1. Ba3WO6 (space group C2/m): HSE12 computed VBM–CBM gap 4.5 eV
2. tetragonal Sc5Ru4Pt(101) surface (space group P4/mmm), 6.2 Å thick film: HSE06 (remark: doubtful: it includes the strain energy of another functional's geometry) surface energy 2.3 J/m^2
3. trigonal Ti3TaAl2N2 (space group P3m1), point defect C_N (next to 3 Ta and 3 Ti), substituted fraction x = 1/8: HSE06 (remark: doubtful) substitution energy E_sub 0.8 eV
4. Mg2HfZr3N6 (space group C2/m), (010) surface, 9.5 Å film: PBEsol N(E) within ~0.2 eV of E_F 0.348 states/eV per atom
5. orthorhombic Ta2Si (space group Pnma), point defect Si_Ta^{0} (9-fold site), 24-site supercell: r²SCAN N(E) within ~0.4 eV of E_F 0.346 states/eV per atom
6. Hf2Ir (space group Fd-3m), Nb substituting for Hf (6-fold site), 1 in 16: HISS N(E) within ~0.4 eV of E_F 0.592 states/eV per atom
7. tetragonal Hf3ZrFe4(110) surface (space group P4/mmm), 11.0 Å thick film: MACE-MPA-0 (machine-learned potential) surface energy 1.9 J/m^2
8. triclinic MgZn3Bi2Sb2N8 (space group P1): B3LYP computed VBM–CBM gap 2.1 eV